Q: What does DFT (r2SCAN) give for YRh4Sn in F-43m, cubic?
A: The reflectivity (450 nm) is 57 %, the reflectivity (550 nm) is 69 %, the reflectivity (633 nm) is 72 % and the reflectivity (650 nm) is 72 %.

Task: estimate the DFT (r2SCAN) result for ZrCoNiIn in F-43m, cubic.
Answer: reflectivity (450 nm) 41 %, reflectivity (550 nm) 43 %, reflectivity (633 nm) 60 % and reflectivity (650 nm) 61 %